Computed values

crystal & space group & system & theory & remark & result & expt. \\
\hline
ScAgF4 & P4/mmm & - & SevenNet-0 (machine-learned potential) & - & B$_{0}$ 87 GPa & - \\
Ca-Mg-Bi compound CaMg$_{2}$Bi$_{2}$ & P-3m1 & -1.5% (0001) biaxial strain & r²SCAN & - & theoretical band gap 1.22 eV & - \\
MgGeN$_{2}$ & R3m & - & LDA & doubtful: it includes the strain energy of another functional's geometry & formation energy per atom -0.77 eV per atom & - \\
RbLiCdF$_{6}$ (rubidium lithium cadmium fluoride) & P312 & - & WC & - & formation energy per atom -1.96 eV per atom & - \\
Mg-Y-Rh compound MgY$_{2}$Rh$_{2}$ & Immm & - & MACE-MPA-0 (machine-learned potential) & without LO-TO splitting & maximum zone-center phonon frequency (no LO-TO splitting) 297 1/cm & - \\
LaAlS$_{2}$ (lanthanum aluminum sulfide) & Pmn2$_{1}$ & - & HISS & - & θ$_{D}$ from elastic constants 374.3 K & - \\
Y-Zr-Zn compound YZrZn$_{2}$ & P4/mmm & - & optB86b-vdW & - & near-Fermi-level density of states (DOS, window half-width ≈ 0.2 eV) 0.869 states/eV per atom; average Fermi velocity 2.411 10⁵ m/s & - \\
Mg$_{2}$CdZn$_{2}$Te$_{5}$ (magnesium cadmium zinc telluride) & R3m & - & LDA & - & mean atomic volume 30.4 A^3/atom & - \\
In$_{3}$GaAl$_{2}$Sb$_{6}$ (indium gallium aluminum antimonide) & Cm & - & MACE-MPA-0 (machine-learned potential) & - & B$_{0}$ 45 GPa & - \\
HfTi$_{2}$S$_{6}$ (hafnium titanium sulfide) & P-31m & - & vdW-DF-C09 & doubtful: the gap is so narrow that the bands may be crossed or inverted & theoretical direct gap E$_{g}$,dir 0.644 eV & - \\
InGa3AlN5 & R3m & - & PET-OMat-S (machine-learned potential) & - & mean atomic volume 12.4 A^3/atom & - \\
Zr-Ir-Co-Al compound ZrIrCoAl & F-43m & - & PBEsol & - & crystallographic density D$_{x}$ 10.41 g/cm^3; average nearest-neighbor distance ⟨d$_{NN}$⟩ 2.675 Å; a-axis lattice constant 6.178 Å; mean bond length between the Co site and its 8 nearest neighbours 2.675 Å & - \\
Na$_{5}$Li$_{3}$O$_{4}$ (sodium lithium oxide) & P-43m & - & PBEsol & - & average electron effective mass 0.40 m₀ & - \\
Pb$_{2}$ClF$_{5}$ & I4mm & - & r²SCAN & - & hole conductivity effective mass (directional harmonic mean) 0.848 m₀ & - \\
CsKZn$_{2}$P$_{2}$ (cesium potassium zinc phosphide) & P-3m1 & - & PET-OMat-S (machine-learned potential) & - & B$_{0}$ 35 GPa & - \\
InGa$_{3}$Te$_{3}$S & P3m1 & +1% (0001) biaxial strain & SCAN+rVV10 & doubtful: the cell isn't fully relaxed & mean atomic volume 29.8 A^3/atom & - \\
B$_{3}$N$_{2}$Sb & P-4m2 & - & PET-MAD-S 1.6 (machine-learned potential) & - & min. optical phonon freq. at Γ (imag. as negative) -218.1 1/cm & - \\
Ti-Cu-Pt compound TiCu$_{2}$Pt$_{2}$ & I4/mmm & - & PBEsol & doubtful: the cell is unstable against strain in DFT & elastic modulus C$_{11}$ 166.4 GPa; elastic modulus C$_{12}$ 229.4 GPa; elastic modulus C$_{13}$ 171.6 GPa; elastic modulus C$_{33}$ 361.1 GPa; elastic modulus C$_{44}$ 99.07 GPa & - \\
Al$_{3}$B$_{2}$P$_{3}$As$_{2}$ & R3m & - & MACE-MPA-0 (machine-learned potential) & - & elastic modulus C$_{44}$ 37.28 GPa; Poisson's ratio (Voigt–Reuss–Hill average) 0.314; theoretical Vickers hardness (H$_{v}$, empirical model) 6.272 GPa; polycrystalline P-wave velocity 6.940 km/s; v$_{t}$ (polycrystal) 3.617 km/s; θ$_{D}$ from elastic constants 459.2 K & - \\
TaRu$_{5}$Si$_{4}$ (tantalum ruthenium silicide) & P4/mmm & -1.5% (110) biaxial strain & r²SCAN & - & a-axis lattice constant 2.914 Å; cell parameter along the c axis 15.09 Å; crystallographic density D$_{x}$ 10.36 g/cm^3; average nearest-neighbor distance ⟨d$_{NN}$⟩ 2.482 Å; shortest bond length from Ru to its first coordination sphere 2.428 Å; first-shell Ru bond distance (max.) 2.914 Å & - \\
InSbSSe$_{2}$ & P3m1 & - & r2SCAN+D3(BJ) & - & min. optical phonon freq. at Γ (imag. as negative) 41.28 1/cm & - \\
Mg-Pt-Cu-Tl compound MgPtCuTl & F-43m & - & r²SCAN & - & min. optical phonon freq. at Γ (imag. as negative) 71.89 1/cm & - \\
chalcopyrite AgInS2 & I-42d & -4.5% biaxial strain in the (001) plane, other dimensions held & HSE06 & - & theoretical band gap 1.63 eV & unstrained AgInS2 (tetragonal chalcopyrite, I-42d): band gap = 1.87 eV \\
PbSnAs$_{2}$ (lead tin arsenide) & I-42d & with the lattice vectors of CdSnAs$_{2}$ & HSE06 & - & near-Fermi-level density of states (DOS, window half-width ≈ 0.2 eV) 0.188 states/eV per atom & - \\